{"formula": "Ta₃Rh", "sg": "Fm-3m", "xc": "PBEsol", "lowest optical phonon at the zone centre (negative if imaginary) [cm⁻¹]": 152.3}